First-principles data

PBEsol ΔSCF on r2SCAN+rVV10 geometries predicts that a C atom (bonded to 3 H and Si; one of 2 alike) of intact adsorbed SiMe2(NMe2)2 on amorphous InGaZnO4 bearing 6.9 OH groups per square nanometer (coverage = 0.86/nm2) (remark: not checked against measurements; one small patch, and a learned potential made the glass; the surface is metastable, as it has a lower form; a bond of the surface opens) has a C 1s core-level shift with respect to C bound to 3 H and Si in gaseous bis(dimethylamino)dimethylsilane of -0.53 eV.
r2SCAN+rVV10 gives AlCl3 adsorbed on a full inhibitor layer of (dimethylamino)trimethylsilane (bound by SiMe3(NMe2) + H* → SiC3H9* + C2H7N; 2.8 per nm²) on amorphous SiO2 surface bearing 4.1 OH groups per nm² (1.45 nm² supercell) (remark: one patch of a glass that a learned potential made; the slab has a lower form) a minimum Al(molecule)–C(inhibitor) distance of 2.24 Å, a vertical distance of the precursor's Al above the undisturbed layer's highest heavy atom of 0.0 Å and a Q_Bader(adsorbate) of -0.02 e.